{"compound": "Rb4CrSe4", "space_group": "P4_2/nmc", "method": "r2SCAN+rVV10", "remark": "the magnetic order is undecided", "magnetic moment [μB/atom]": 0.2}
{"compound": "La7YO12", "space_group": "C2/c", "method": "HSE06", "magnetic moment [μB/atom]": 0.0}
{"compound": "A15 Ta", "method": "r²SCAN", "magnetic moment [μB/atom]": 0.0}
{"compound": "In5As2PSe3", "space_group": "Pmm2", "method": "HSEsol", "magnetic moment [μB/atom]": 0.0}
{"compound": "wurtz-stannite Cu2MgSiSe4", "method": "HSE06", "magnetic moment [μB/atom]": 0.0}
{"compound": "NiPt4Cu", "space_group": "P3m1", "method": "r²SCAN", "magnetic moment [μB/atom]": 0.3}
{"compound": "Bi2Th2O7", "space_group": "Fd-3m", "method": "r²SCAN", "magnetic moment [μB/atom]": 0.0}
{"compound": "NaGdZn6Ni8(CN)32", "space_group": "I-4", "method": "r²SCAN", "remark": "the magnetic order is undecided", "magnetic moment [μB/atom]": 0.1}
{"compound": "Zr2OsIrSb2", "space_group": "P-4m2", "method": "r²SCAN", "magnetic moment [μB/atom]": 0.0}
{"compound": "BeTa12Mo11O48", "space_group": "Fmm2", "method": "r2SCAN+U", "remark": "the magnetic order is undecided", "magnetic moment [μB/atom]": 0.0}
{"compound": "Ba2AuAs", "space_group": "Fm-3m", "method": "r²SCAN", "magnetic moment [μB/atom]": 0.0}
{"compound": "Yb3MnCo4Ni", "space_group": "Imma", "method": "r²SCAN", "magnetic moment [μB/atom]": 1.1}
{"compound": "CsHf8Zn2Bi4", "space_group": "P4/mmm", "method": "r2SCAN+rVV10", "magnetic moment [μB/atom]": 0.0}
{"compound": "Ca4Cd2As2Te3", "space_group": "P-3m1", "method": "r2SCAN+rVV10", "magnetic moment [μB/atom]": 0.0}
{"compound": "YBi15O24", "space_group": "Pm", "method": "r2SCAN+rVV10", "magnetic moment [μB/atom]": 0.0}
{"compound": "In4Se5S", "space_group": "C2/m", "method": "r2SCAN+rVV10", "magnetic moment [μB/atom]": 0.0}
{"compound": "PdPtGe2", "space_group": "P21/m", "method": "r²SCAN", "magnetic moment [μB/atom]": 0.0}
{"compound": "Mg13Cd7Zn14SnSe35", "space_group": "P1", "method": "HSE06", "magnetic moment [μB/atom]": 0.0}
{"compound": "BaSr2Mg2Cu2As2P2", "space_group": "P-31m", "method": "HSE06", "magnetic moment [μB/atom]": 0.0}
{"compound": "Mg14ZnO15", "space_group": "I4/m", "method": "r²SCAN", "magnetic moment [μB/atom]": 0.0}
{"compound": "LuHf2Pt3SnGeBi", "space_group": "C222_1", "method": "r²SCAN", "magnetic moment [μB/atom]": 0.0}
{"compound": "CoGa2Al6", "space_group": "P-62m", "method": "r²SCAN", "magnetic moment [μB/atom]": 0.0}
{"compound": "Ni3ZnGaAl", "space_group": "Amm2", "method": "r²SCAN", "magnetic moment [μB/atom]": 0.0}
{"compound": "TlYW2O8", "space_group": "C2/c", "method": "r2SCAN+rVV10", "magnetic moment [μB/atom]": 0.0}
{"compound": "NiCu16ZnGe6", "space_group": "Pm", "method": "HSE06", "magnetic moment [μB/atom]": 0.0}
{"compound": "CuVMoTeO8", "space_group": "P-1", "method": "r²SCAN", "magnetic moment [μB/atom]": 0.0}
{"compound": "InAl2As3", "space_group": "Cmc2_1", "method": "r²SCAN", "magnetic moment [μB/atom]": 0.0}
{"compound": "Ni2CuGe3", "space_group": "Cmmm", "method": "r²SCAN", "magnetic moment [μB/atom]": 0.0}
{"compound": "Sr2Au3", "space_group": "R-3m", "method": "r2SCAN+rVV10", "magnetic moment [μB/atom]": 0.0}
{"compound": "Zr2PdC", "space_group": "Cmcm", "method": "GGA-PBEsol", "magnetic moment [μB/atom]": 0.0}
{"compound": "SrLa3Hf2Ru2O12", "space_group": "P1", "method": "r²SCAN", "remark": "the magnetic order is undecided", "magnetic moment [μB/atom]": 0.1}
{"compound": "Ni2GaSi", "space_group": "P-6m2", "method": "r²SCAN", "magnetic moment [μB/atom]": 0.0}